Computed values

Task: estimate the DFT (r2SCAN) result for WTa2B6 (R-3m).
Answer: density of states within about 0.2 eV of the Fermi level 0.361 states/eV per atom

Q: What does hybrid DFT (HSE06) give for ThCr2Si2-type SrCo2Si2 (I4/mmm)?
A: The density of states within about 0.2 eV of the Fermi level is 0.204 states/eV per atom.